Computed values

BiSb3SeTe5 (Cm) (-4.5% biaxial strain in the (100) plane, other dimensions held) was studied in PBE+D3, where its ΔE vs. the undeformed cell equals 43.70 meV atom⁻¹ and its average in-plane stress (σxx + σyy)/2 (tensile > 0) equals -5.194 GPa.
Within Stillinger-Weber (force field), HgZnSSe (R3m) (+3% biaxial strain in the (0001) plane, other dimensions held) is found to have a ΔE vs. the undeformed cell of 21.50 meV atom⁻¹ and an average in-plane stress (σxx + σyy)/2 (tensile > 0) of 4.552 GPa.
NaW7 (P-4m2) (+3% biaxial strain in the (110) plane) was studied in PET-OMAD-S (machine-learned potential), where its ΔE vs. the undeformed cell equals 27.35 meV atom⁻¹ and its average in-plane stress (σxx + σyy)/2 (tensile > 0) equals 8.848 GPa.
RhAg2Cu2Al5 (Cm) (+4.5% shear strain between [001] and [010]) was studied in SevenNet-l3i5 (machine-learned potential), where its ΔE vs. the undeformed cell equals 1.915 meV atom⁻¹ and its τ equals 0.825 GPa.
Within Stillinger-Weber (force field), ZnCdSe2 (P3m1) (+3.6% biaxial strain in the (0001) plane) is found to have a ΔE vs. the undeformed cell of 24.76 meV atom⁻¹ and an average in-plane stress (σxx + σyy)/2 (tensile > 0) of 4.262 GPa.
TiWCo4 (F-43m) (-1% uniaxial strain along [110]) was studied in MACE-MPA-0 (machine-learned potential), where its ΔE vs. the undeformed cell equals 0.860 meV atom⁻¹ and its tension-positive uniaxial stress equals -2.255 GPa.
Within PET-MAD-S 1.6+D3(BJ) (machine-learned potential), a nanosheet of BiSb3Se2Te4 (+0.5% biaxial strain in its plane) is found to have a ΔE vs. the undeformed cell of 0.313 meV atom⁻¹ and a mean normal membrane stress (tension positive) of 0.337 N/m.
TiMo3N4 (P2/m) (-0.8% biaxial strain in the (001) plane) was studied in SevenNet-l3i5 (machine-learned potential), where its ΔE vs. the undeformed cell equals 2.307 meV atom⁻¹ and its average in-plane stress (σxx + σyy)/2 (tensile > 0) equals -4.718 GPa.
Within PBE, TiRuIrAl (P4mm) (+2% uniaxial strain along [110]) is found to have a ΔE vs. the undeformed cell of 5.171 meV atom⁻¹ and a tension-positive uniaxial stress of 5.854 GPa.
Within vdW-DF-cx, ordered In0.4Ga0.6Sb (I-4m2) (+2.4% biaxial strain in the (001) plane) (remark: doubtful) is found to have a ΔE vs. the undeformed cell of 7.094 meV atom⁻¹.
YScAl2O6 (P-3m1) (+1.2% biaxial strain in the (10-10) plane) was studied in r2SCAN, where its ΔE vs. the undeformed cell equals 2.838 meV atom⁻¹ and its average in-plane stress (σxx + σyy)/2 (tensile > 0) equals 3.736 GPa.
Within r2SCAN, TaVN2 (P3m1) (-3% uniaxial strain along [0001], other dimensions held) (remark: doubtful) is found to have a ΔE vs. the undeformed cell of 20.90 meV atom⁻¹.
CsKH6SnO6 (R3) (+3% biaxial strain in the (0001) plane) was studied in PBE, where its ΔE vs. the undeformed cell equals 0.626 meV atom⁻¹ and its average in-plane stress (σxx + σyy)/2 (tensile > 0) equals 0.419 GPa.
Within PBE, Y2Sc2AlIn3N8 (P2) (+1.5% uniaxial strain along [001]) is found to have a ΔE vs. the undeformed cell of 2.356 meV atom⁻¹ and a tension-positive uniaxial stress of 3.940 GPa.
Within PET-OMAD-S (machine-learned potential), ordered LiCl0.75Br0.25 (Cmmm) (-3% uniaxial strain along [100]) is found to have a ΔE vs. the undeformed cell of 2.865 meV atom⁻¹ and a tension-positive uniaxial stress of -1.866 GPa.
LaYTa2O8 (C2) (-0.75% biaxial strain in the (001) plane) was studied in SevenNet-0 (machine-learned potential), where its ΔE vs. the undeformed cell equals 0.810 meV atom⁻¹ and its average in-plane stress (σxx + σyy)/2 (tensile > 0) equals -1.331 GPa.